Compound & Symmetry & System & Functional & Calculated band gap E$_g$ [eV] \\
\hline
Mo$_2$Al$_3$ & C2/m, No. 12 & - & HISS & 0.00 \\
La$_2$Ir$_2$Cu & Immm, No. 71 & - & DFT-HSE06 & 0.00 \\
NbNiPt$_2$ & Pmmn, No. 59 & - & HSEsol & 0.00 \\
CaAg$_3$Si$_2$ & Cmmm, No. 65 & using the CaAg$_3$Ga$_2$ cell parameters & DFT-PBEsol & 0.00 \\
Hf$_2$GaBi$_3$ & P-4m2, No. 115 & at a pressure of 3 GPa & DFT-r2SCAN & 0.00 \\
ZnPb$_2$SnTe$_4$ & P2/m, No. 10 & - & DFT-HSE06 & 0.00 \\
HfAuGa & F-43m, No. 216 & - & DD-PBE0 & 0.75 \\
ordered Hg$_{0.5}$Zn$_{0.5}$Se & P-4m2, No. 115 & at a pressure of 4.5 GPa & N12-SX & 1.05 \\